* AsBaRu (P4/nmm): HSE (remark: without LO-TO splitting) highest phonon wavenumber at q = 0 (without LO–TO splitting) 278 1/cm
* ZrZnIn (P63/mmc): r²SCAN crystal density 7.757 g/cm³, mean nearest-neighbour (NN) spacing 2.819 Å, cell parameter a 4.768 Å, c lattice constant 5.903 Å, average distance from the Zn site to its 11 nearest neighbors 2.991 Å
* Ge4Pd3PtTi4 (P-43m): HSE V/N 17.2 Å³ per atom
* RuAu (Fddd): GGA-PBEsol theoretical band gap 0.00 eV